formula, symmetry, functional, result
RuOsSb4, P2/m, DFT-r2SCAN, me* (DOS) 1.3 m_0; conduction-band effective DOS at 300 K 3.9e+19 per cm³; energy separation between the two lowest conduction bands 0.59 eV; hole effective mass mp* 0.43 m_0; hole DOS effective mass 0.43 m_0; effective density of states for holes at T = 300 K 7e+18 per cm³
NaCaBeCl5, C2/c, r2SCAN+rVV10 shifted to the HSE06 gap, long-wavelength limit of the optical refractive index n∞ 1.64; electronic contribution to the dielectric constant 2.70; real part of the complex refractive index at 589 nm 1.66; optical birefringence (λ → ∞) 0.007; birefringence at a wavelength of 589 nm 0.007; Abbe value 49
NaPbO(AsO4), C2/c, DFT-r2SCAN, electric field gradient (EFG) Vzz at arsenic nuclei -1.77 ×10²¹ V/m²; arsenic electric field gradient (EFG) asymmetry parameter 0.42; absolute value of eQV_zz/h at the arsenic nucleus 13.3 MHz; highest zero-field quadrupole resonance frequency of the As nuclei 6.83 MHz
CsBeVSe3, Cmcm, r2SCAN+rVV10, electron effective mass along [100] 0.57 m_0; me* along c 14 m_0; me* along b 15 m_0